compound, symmetry, case, experiment, functional, remark, result
Ba6Bi2SbBr3, "C2/m, monoclinic", -, -, DFT (r2SCAN), -, enthalpy of formation -1.79 eV per atom
LaIrZn, "P-6m2, hexagonal", -, -, DFT (r2SCAN), -, min. optical phonon freq. at Γ (imag. as negative) 60.82 1/cm
rhombohedral perovskite LaAlO3, -, under uniaxial strain of +2% in the [11-20] direction, -, PET-MAD-S 1.6 (machine-learned potential), -, ΔE vs. the undeformed cell 4.035 meV per atom; tension-positive uniaxial stress 5.942 GPa
Au3Sn, "P6_3/mmc, hexagonal", -, -, revTPSS, doubtful: it relaxed to a cell whose proportions differ from the given one's by over 8%, density of states N(E) averaged over approximately EF ± 0.2 eV 0.343 states/eV per atom
In2AlP2As, Cm, -, -, DD-RSH-CAM, -, computed lowest direct band-gap energy E_dir 1.667 eV
LaLu2Ga2, "I4/mmm, tetragonal", -, -, DFT (r2SCAN), -, density of states N(E) averaged over approximately EF ± 0.2 eV 0.531 states/eV per atom
AlPSe3, C2/m, -, -, rVV10, -, volume per atom 26.2 Å³/atom
zincblende BeTe, -, "biaxially strained by +2.4% in the (110) plane, cell otherwise fixed", "unstrained BeTe (zinc blende, F-43m): band gap = 2.8 eV (300 K, indirect, optical reflection)", hybrid DFT (HSE06), -, computed Eg 2.69 eV
Hf2GaN, "P6_3/mmc, hexagonal", -, -, r2SCAN+SOC, -, density of states N(E) averaged over approximately EF ± 0.2 eV 0.275 states/eV per atom
Sn4PbGeSi2, "Cm, monoclinic", -, -, HISS, -, computed Eg 0.00 eV
Li2AgBiBr6, "R3, rhombohedral", "biaxially strained by +3% in the (0001) plane, cell otherwise fixed", -, HSE12s, -, computed lowest direct band-gap energy E_dir 4.053 eV
SrLaNO, "R3m, rhombohedral", -, -, PBEsol+D3(BJ), -, computed lowest direct band-gap energy E_dir 1.589 eV
ordered Cd0.6Hg0.4S0.2Se0.8, "R3m, rhombohedral", -, -, SevenNet-l3i5 (machine-learned potential), -, min. optical phonon freq. at Γ (imag. as negative) 20.35 1/cm
Pb4SnTe5, "R-3m, rhombohedral", -, -, MACE-MPA-0 (machine-learned potential), -, volume per atom 34.9 Å³/atom
ordered Hg0.375Zn0.625S0.625Se0.375, "P3m1, trigonal", +1.2% (0001) biaxial strain, -, Stillinger-Weber (force field), -, min. optical phonon freq. at Γ (imag. as negative) 23.78 1/cm
MoP, P-6m2, +3% shear strain between [0001] and [11-20], -, DFT (r2SCAN), -, room-temperature resistivity 11.4 uOhm cm
NbWV4, "F-43m, cubic", -, -, hybrid DFT (HSE06), -, min. optical phonon freq. at Γ (imag. as negative) 171.6 1/cm
MgCdSnSeS2, "Cm, monoclinic", -, -, DFT (PBEsol), doubtful, average ε∞ 12.43; long-wavelength index of refraction (isotropic average) 3.525
ordered Na0.5Li0.5GaS2, "I-4, tetragonal", -, -, DFT (PBEsol), -, bulk modulus B0 41 GPa
Sr3CaCl8, I4/mmm, -, -, SevenNet-0 (machine-learned potential), -, bulk modulus B0 36 GPa
NbTaRuC, "P-6m2, hexagonal", -, -, PET-OMAD-S (machine-learned potential), without LO-TO splitting, top zone-centre optical mode 675 1/cm
ordered In0.75Al0.25Sb, "Pmm2, orthorhombic", -, -, DFT (PBEsol), -, volume per atom 33.1 Å³/atom
ZnPb3Sn2Te6, "C2/m, monoclinic", -, -, DFT (r2SCAN), -, volume per atom 32.3 Å³/atom
La3Y2Si2O12, "C2/m, monoclinic", -, -, DFT (PBEsol), doubtful: the cell and its end members may not have kept one structure, energy relative to the composition-weighted average of Y5Si2O12 and La5Si2O12 in their C2/m forms -0.034 meV per atom
Zr2PtS4Se2, "P3m1, trigonal", -, -, rVV10, -, C33 41.09 GPa; C44 12.35 GPa; isotropic Poisson ratio (VRH) 0.244
LaTi2AlC, "P4/mmm, tetragonal", -, -, hybrid DFT (HSE06), -, volume per atom 18.7 Å³/atom
SrZnSi, "I4_1md, tetragonal", -, -, DFT (r2SCAN), doubtful, ρ × λ parallel to the c axis 196.6 10⁻¹⁶ Ω m²
V3Mn6AlGa2, Immm, -, -, DFT (PBEsol), doubtful, volume per atom 11.8 Å³/atom
HfRuRhGa, F-43m, -, -, DFT (PBEsol), -, volume per atom 14.9 Å³/atom
Ge4PbC3, "P3m1, trigonal", -, -, DFT (r2SCAN), -, volume per atom 16.3 Å³/atom
ordered Mg0.5Cd0.5S0.5Te0.5, "P3m1, trigonal", -, -, optPBE-vdW, -, min. optical phonon freq. at Γ (imag. as negative) 39.24 1/cm
Hf2ZnN, "P6_3/mmc, hexagonal", -, -, AM05, -, min. optical phonon freq. at Γ (imag. as negative) 49.06 1/cm